We ran r2SCAN meta-GGA on CaMg$_3$In$_2$ [C2/m] and found that its bandwidth of hyperbolic dispersion is 0.00 eV and its average imaginary part of the interband relative permittivity (800–2500 nm) is 49. When Y6PdAu5 [Cmmm] is calculated with r2SCAN meta-GGA, the bandwidth of hyperbolic dispersion is 0.00 eV and the average imaginary part of the interband relative permittivity (800–2500 nm) is 25. When Ba2AgGa2 [C2/m] is calculated with r2SCAN meta-GGA, the bandwidth of hyperbolic dispersion is 0.00 eV and the average imaginary part of the interband relative permittivity (800–2500 nm) is 31. We ran r2SCAN meta-GGA on SrAg3In4 [P4/mmm] and found that its bandwidth of hyperbolic dispersion is 0.00 eV and its average imaginary part of the interband relative permittivity (800–2500 nm) is 40. We ran r2SCAN meta-GGA on Ca2RhPd [P4/mmm] and found that its bandwidth of hyperbolic dispersion is 0.00 eV and its average imaginary part of the interband relative permittivity (800–2500 nm) is 31. When SrGa [Pnma] is calculated with r2SCAN meta-GGA, the bandwidth of hyperbolic dispersion is 0.00 eV and the average imaginary part of the interband relative permittivity (800–2500 nm) is 18. When MgIn2 [Immm] is calculated with r2SCAN meta-GGA, the bandwidth of hyperbolic dispersion is 0.00 eV and the average imaginary part of the interband relative permittivity (800–2500 nm) is 50. We ran r2SCAN meta-GGA on Sc$_3$Ga$_5$ [Cmcm] and found that its bandwidth of hyperbolic dispersion is 0.00 eV and its average imaginary part of the interband relative permittivity (800–2500 nm) is 43.